DFT results

## Li14Mn2O9 [P-3, no. 147], (0001) in-plane biaxial strain of +3%, no out-of-plane cell relaxation
MACE-MPA-0+D3(BJ) (machine-learned potential) results
strain-induced change in total energy: 9.015 meV/atom
mean biaxial stress (tension positive): 4.719 GPa

## Sc2Cu6Ge [C2/m, no. 12], -1.5% [100] uniaxial strain
MACE-MPA-0 (machine-learned potential) results
strain-induced change in total energy: 1.340 meV/atom
applied uniaxial stress (σ > 0 for tension): -1.966 GPa

## Sc4PAsBi2 [P2/m, no. 10], (010) in-plane biaxial strain of -3%, no out-of-plane cell relaxation
MACE-MPA-0 (machine-learned potential) results
strain-induced change in total energy: 25.64 meV/atom
mean biaxial stress (tension positive): -6.396 GPa

## Ru2Ge3 [R-3c], +1% biaxial strain in the (10-10) plane
DFT (r2SCAN) results
strain-induced change in total energy: 2.610 meV/atom
mean biaxial stress (tension positive): 2.588 GPa

## AuAl8 [I4/mmm, no. 139], (100) biaxial strain, ε = +1.5%
EAM (force field) results
strain-induced change in total energy: 2.236 meV/atom
mean biaxial stress (tension positive): 1.324 GPa

## Ge4Si7C [P3m1, no. 156], (0001) biaxial strain, ε = -1.5%
DFT (r2SCAN) results
strain-induced change in total energy: 6.041 meV/atom
mean biaxial stress (tension positive): -3.415 GPa

## YTiF6 [Fm-3m, no. 225], (110) biaxial strain, ε = -0.5%
PET-OMat-S (machine-learned potential) results
strain-induced change in total energy: 0.378 meV/atom
mean biaxial stress (tension positive): -0.668 GPa

## Co3Pt4Cu5 [P3m1, no. 156], -1.5% [11-20] uniaxial strain
PET-OMat-S (machine-learned potential) results
strain-induced change in total energy: 2.416 meV/atom
applied uniaxial stress (σ > 0 for tension): -4.011 GPa